According to RPBE, an isolated Co adatom on Cu(111) with 25% Sn in the top layer (remark: the same calculation in r2SCAN+rVV10 missed its lab check on metal adatoms; the added element's arrangement is assumed) has an adsorption energy relative to the free atom (negative = bound) of -2.502 eV.
According to RPBE, a Ni adatom on Ta(100) (remark: the same calculation in r2SCAN+rVV10 missed its lab check on metal adatoms) has an adsorption energy relative to the free atom (negative = bound) of -4.707 eV.
At the DFT (PBEsol) level, a single Ni adatom on Ir(110) (remark: the same calculation in r2SCAN+rVV10 missed its lab check on metal adatoms) shows an adsorption energy relative to the free atom (negative = bound) of -5.575 eV.